Calculated properties

Compound  Symmetry  System  Method  Remark  Result  observed
the reaction HCO* → CO* + H* on Ru(10-15)  -  -  harmonic transition-state theory on r2SCAN+rVV10//rev-vdW-DF2  the same calculation in rev-vdW-DF2 missed its lab check on barriers  log10 of the site-normalized backward rate constant in s⁻¹ at unit coverages, 300 °C 5.7  -
N2 adsorbed on Ir(211)  -  -  rev-vdW-DF2  this method missed its lab check  adsorbate binding energy (negative = attractive) -0.99 eV; formation energy with NH<sub>3</sub>(g) and H<sub>2</sub>(g) as reference states 0.70 eV  -
(111) PtSi surface  No. 62  outer planes as cut: Pt/Si/Pt/Si2 at depths of 0.0/0.8/1.1/1.2 Å, axes: 5.7 × 3.6 × 6.0 Å  optB88-vdW//rev-vdW-DF2  not checked against measurements  vacuum work function 5.24 eV  PtSi (Pnma): work function 5.4 eV (300 K)
α-As<sub>2</sub>Se<sub>3</sub>  -  interstitial Ta  r2SCAN+rVV10 with HSE06 band edges  a lower state may be missing; spin-orbit coupling matters here, and is left out; less sure for a partly filled d or f shell  (1+/1-) defect level above the top of the valence band 1.13 eV; (1+/1-) defect level below the bottom of the conduction band 0.87 eV  -
WO<sub>3</sub>  No. 14  Ge-for-W substitution  DD-RSH-CAM  this charge state isn't settled  nearest-neighbour distance d<sub>NN</sub> of Ge (neighbour: O), charge -3 1.76 Å; Ge dopant offset from the lattice site at q = -3 0.08 Å  -
amorphous InGaZnO<sub>4</sub>  -  O atom (bonded to 1 In, 2 Ga and 1 Zn; 3.96 Å from the defect) at interstitial H (charge -1; as H on metal; nearest metals Ga at 1.9 Å, In at 1.9 Å, Ga at 3.2 Å, Ga at 3.2 Å and Ga at 3.4 Å)  r2SCAN meta-GGA  such values missed their lab check; a learned potential made the glass; usually not the lowest form at this charge; includes a lasting rearrangement of the glass  ¹⁷O quadrupolar coupling constant C_Q -2.39 MHz; asymmetry η<sub>Q</sub> of the quadrupole coupling tensor 0.35  -
vacuum-separated Hf<sub>0.5</sub>Zr<sub>0.5</sub>O<sub>2</sub> (001) slab containing 2 cation planes and constructed from the non-centrosymmetric orthorhombic structure (space group Pca2_1)  -  polar c axis, layer-by-layer Hf/Zr ordering, OH⁻ and H⁺ adsorbed on the positive and negative faces respectively, each at 1 per 26 Å²  one-shot HSE06 on r2SCAN+rVV10 orbitals and geometries  this method missed its lab check; it may have no barrier to the lower form; sensitive to the arrangement of H; only metastable; the k-mesh can miss a band edge  depth of the bulk valence band maximum below the vacuum level of the positive polar face 7.74 eV; ionisation potential from the bulk valence band maximum at the negatively polarised face 7.36 eV  -
the gas-phase dissociation ZnEt2(NH3)⁻ (in loosely held pieces) → ZnEt(NH3) + C2H5⁻  -  -  ωB97M-V//ωB97X-D3(BJ)  not checked against measurements; more diffuse functions might bind the anion more; the ion is at best metastable; a dipole-bound anion wouldn't show in this basis  0 K dissociation energy 2.54 eV  -
gaseous Fe(C2H4)(CO)4  -  name: tetracarbonyl(ethylene)iron  r2SCAN-D4//ωB97X-D3(BJ)  not checked against measurements  VDE (fragmented anion, loosely held together) 3.20 eV  -
ZB AlN containing 12.5% calcium and 12.5% titanium (cation basis)  -  zero pressure, one Al<sub>36</sub>Ca<sub>6</sub>Ti<sub>6</sub>N<sub>48</sub> SQS  DFT (PBEsol)  the same calculation in HSE06 missed its lab check  computed E<sub>g</sub> (counting any defect levels) 1.56 eV  -
adsorbed TiBr<sub>4</sub> on clean RuAl(110)  -  molecularly adsorbed at 1.00 per nm²  r2SCAN+rVV10  partly dissociated, with a bond stretched by over 18%; at best metastable, as a reacted form is lower in r2SCAN+rVV10  total Bader charge summed over the adsorbate atoms, net of nuclear charge -0.78 e; adsorption-induced work function change 0.04 eV  -
gas-phase dissociation MoCpCl(CO)3 → MoCpCl(CO)2 + CO  -  -  r2SCAN-D4//ωB97X-D3(BJ)  not checked against measurements; a ground state's spin is unsure  0 K bond dissociation energy 1.39 eV  -